{"formula": "hydroxylated (-111) surface of monoclinic HfO2 (2.3 terminal OH/nm², 2.3 bridging OH/nm², 2.3 H2O/nm²)", "case": "surface O atom (bonded to H and Hf, and to Sn of the adsorbate; 0.1 Å below the adsorbate-free surface's top heavy atom; one of 2 alike) beside the adsorbed product of the step O-H* + Sn(NMe2)4 → O-Sn(NMe2)3* + HNMe2, at a coverage of 0.76/nm²", "xc": "r²SCAN on r²SCAN+rVV10 geometries", "remark": "the product may have lower forms", "atoms-in-molecules (AIM) charge on O in the ground state [e]": -1.29, "atoms-in-molecules (AIM) charge on O with the core vacancy present and its charge counted [e]": -0.99, "difference between the highest and lowest initial-state O 1s shifts of like atoms [eV]": 0.07}